Simulation summary

## Co2MgLi9O3 [P-3m1]
GGA-PBEsol results
average volume per atom: 11.9 Å3/atom

## Ga2SSeTe [Cc], (010) surface, 6.9 Å film
HSE results
calculated band gap: 1.94 eV